First-principles data

| crystal | case | method | remark | QTAIM charge on the reacting C atom at the transition state [e] | QTAIM charge on the reacting B atom at the transition state [e] | QTAIM charge on the reacting H atom at the transition state [e] |
|---|---|---|---|---|---|---|
| diamond(111) that is otherwise H-covered | reaction BH2* → BH* + H* (decomposition of an adsorbed fragment; the group's H moves to a surface C atom that is two bonds from its site) at two neighbouring top atoms (C-BH2 and bare C), simulation box cross-sectional area: 0.88 nm2 | r2SCAN+rVV10 | charges from the smooth valence density | -0.07 | 1.37 | -0.14 |